Calculated properties

WNi2 [P6/mmm], (10-10) surface, 7.0 Å film by MACE-MPA-0 (machine-learned potential) → surface energy per unit area 2.70 J/m^2
HfNb2Sb [Cmcm], (001) surface, 3.6 Å film by HSE06 (remark: doubtful: it includes the strain energy of another functional's geometry) → surface energy per unit area 2.00 J/m^2